Computed values

When an O atom (bonded to 2 In, 1 Ga and 1 Zn; 2.66 Å from the defect) at interstitial H (charge -1; as H on metal; nearest metals Ga at 1.6 Å, Zn at 1.8 Å, Zn at 2.5 Å, Ga at 2.6 Å and Zn at 2.7 Å) in amorphous InGaZnO4 generated with a cooling rate of 3 K/ps is calculated with r2SCAN meta-GGA (remark: such values missed their lab check; a learned potential made the glass; usually not the lowest form at this charge; the sign means little, as η is near 1), the ¹⁷O quadrupolar coupling constant C_Q is -1.31 MHz and the η (EFG) is 0.98.